DFT results

BaMgNiGa₂ (P4/mmm) / r2SCAN / imaginary part of the dielectric constant due to interband transitions at 3 eV: 14 / imaginary part of the dielectric constant due to interband transitions at 5 eV: 5.2
ordered Mg₀.₅Zn₀.₅S (Pna2₁) / r2SCAN / magnitude of CQ(Zn): 0.442 MHz / highest NQR transition frequency for Zn: 0.130 MHz
Rb3VBr7 (Cm) / r2SCAN+U+rVV10 shifted to the HSE06 gap / calculated excess of the optical onset over the energy gap: 0.00 eV / photon energy hν at the 10 per micron onset of direct absorption: 1.68 eV / direct optical absorption coefficient α at λ = 589 nm: 6.9 per μm / ideal solar cell efficiency for a 0.5 μm thick absorber with direct absorption only: 31.2 %
LiCa₂CoN₂ (P4₂/mnm) / r2SCAN shifted to the HSE06 gap / refractive index for 589 nm light polarised normal to the c axis: 2.89 / refractive index n in the crystallographic c direction at λ = 589 nm: 2.82